DFT results

Experiment gives CuI (F-43m) a band gap of 3.12 eV (zincblende, 4 K, exciton absorption series).
Task: estimate the HSE result for γ-CuI in F-43m.
Answer: calculated band gap 2.72 eV

Task: estimate the HSE result for BaSnSeS in P2_1/c.
Answer: calculated band gap 2.13 eV

Task: estimate the HSE result for Tl2OsO5 in P2_1/c.
Answer: calculated band gap 1.25 eV

Task: estimate the r2SCANh result for PtSc15Ge8Se32 in C2/m.
Answer: calculated band gap 0.71 eV

Q: What does HSE give for RbNaDy2O4 in P6_3mc (remark: 4f levels left out)?
A: The calculated band gap is 5.27 eV.

In the lab, CoGe2 (phase not stated) shows a band gap of 0 eV (metallic, no gap).
Q: What does r²SCAN give for CoGe2 in I4/mcm?
A: The calculated band gap is 0.00 eV.

Q: What does HSE give for CaV2O6 (calcium metavanadate) in C2/m?
A: The calculated band gap is 4.44 eV.

Task: estimate the r2SCAN+rVV10 result for Cs2TeSe3 in P-3.
Answer: calculated band gap 2.34 eV

Task: estimate the HSE result for BaInF5 in P21/c.
Answer: calculated band gap 7.23 eV

Q: What does HSE give for Lu3AsS3 in Pm-3m?
A: The calculated band gap is 0.89 eV.

Q: What does HSE give for RbDy2CuS4 in Cmcm (remark: 4f levels left out)?
A: The calculated band gap is 1.90 eV.

Task: estimate the HSE result for RbCuTe in P6_3/mmc.
Answer: calculated band gap 1.60 eV